{"compound": "hcp Co", "space_group": "P63/mmc", "system": "(0001) surface, 17.9 Å film", "method": "r2SCAN", "DOS near EF (about ±0.2 eV) [states/eV per atom]": 0.689, "spin polarisation in the vicinity of the Fermi level [%]": -63.60, "highest spin magnetic moment among all atomic sites [μ_B]": 1.950, "mL (most magnetic element) [μ_B]": 0.082}
{"compound": "cubic Ni4 U1 Zn1", "space_group": "#216", "system": "Lu_U center, 1 in 4", "method": "r2SCAN", "substitution energy [eV]": -1.14}
{"compound": "monoclinic Se5 Si1 Y5(100) slab", "space_group": "#12", "system": "18.2 Å film", "method": "MS-B86bl", "workfunction [eV]": 3.09}
{"compound": "cubic Ir1 Mn1 Mo1 Si1(110) slab", "space_group": "#216", "system": "4.2 Å film", "method": "TM", "remark": "doubtful", "DOS near EF (about ±0.2 eV) [states/eV per atom]": 0.706, "spin polarisation in the vicinity of the Fermi level [%]": -4.87, "highest spin magnetic moment among all atomic sites [μ_B]": 3.499}
{"compound": "orthorhombic Au7 Ba1 Pd5", "space_group": "#44", "method": "r2SCAN", "DOS near EF (about ±0.4 eV) [states/eV per atom]": 0.458}
{"compound": "hexagonal Ge1 Sn1 Sr2 Zn2", "space_group": "#187", "method": "optB88-vdW", "DOS near EF (about ±0.4 eV) [states/eV per atom]": 0.312}
{"compound": "hexagonal Cu1 La1 O2", "space_group": "#194", "system": "Lu_La center, 1 in 8", "method": "HSE06", "computed largest eigenvalue gap in the neighborhood of the Fermi level [eV]": 3.940, "computed electronic gap between occupied and empty levels [eV]": 3.940}
{"compound": "hexagonal O11 Sr1 Ta4", "space_group": "#182", "system": "Cr_Ta center (site 1 of 2), 1 in 8", "method": "PBEsol", "substitution energy [eV]": 5.23}
{"compound": "FeB", "space_group": "Cmcm", "system": "(100) surface, 8.5 Å film", "method": "r2SCAN", "computed bandgap energy [eV]": 0.00, "measured": "bulk FeB (Pnma): band gap 0 eV (a metal, no gap)"}
{"compound": "tetragonal Si2 Ta2 W1(101) slab", "space_group": "#127", "system": "12.4 Å film", "method": "HSE06", "workfunction [eV]": 4.05}
{"compound": "rhombohedral Au1 Bi2 Te1(11-20) slab", "space_group": "#166", "system": "8.3 Å film", "method": "r2SCAN", "DOS near EF (about ±0.2 eV) [states/eV per atom]": 0.513}
{"compound": "Ga4TeSe3", "space_group": "P21/m", "system": "As substituting for Te, 1 in 4", "method": "HSE06+D3(BJ)", "computed largest eigenvalue gap in the neighborhood of the Fermi level [eV]": 1.146, "computed electronic gap between occupied and empty levels [eV]": 0.000}